First-principles data

[PBE0-D3(BJ)//ωB97X-D3(BJ)] the reactant complex of the gas-phase oxidative addition CuCl + HI → CuHClI, singlet (remark: not checked against measurements): relative enthalpy ΔH at 298 K (isolated reactants taken as zero) = -97.0 kJ/mol